ZrTi2Al4 [I4/mmm] by PBEsol => electrical resistivity at 300 K 32.5 micro-ohm cm